{"formula": "sodium chloride", "case": "(110) face, thickness t = 9.9 Å", "xc": "DFT-PBEsol", "electron affinity (EA) [eV]": 1.89, "experimental value": "NaCl (Fm-3m): electron affinity 0.5 eV"}
{"formula": "Mo₂W₃Nb₂", "sg": "C2/m, No. 12", "case": "(100) face, thickness t = 4.9 Å", "xc": "DFT (LDA)", "remark": "doubtful: the reference from which the result counts may be unsound", "surface formation energy [J/m^2]": 3.52}
{"formula": "gallium arsenide", "sg": "P-3m1, No. 164", "case": "neutral missing As atom (VAs), supercell size: 36 atoms, chemical potential limit: As-rich", "xc": "DFT-PBE", "formation energy E_f [eV]": 0.01}
{"formula": "tin disulfide", "sg": "I4₁/amd, No. 141", "case": "N-on-S substitution (NS), substituted fraction x = 1/16", "xc": "HSE06@PBE", "calculated largest Eg near the Fermi energy [eV]": 1.670, "calculated energy of the lowest unoccupied state relative to the highest occupied state [eV]": 1.670, "total spin moment ms of the cell [μ_B]": 1, "largest on-site spin moment [μ_B]": 0.284, "experimental value": "undoped SnS2 (berndtite, P-3m1): band gap 2.1 eV"}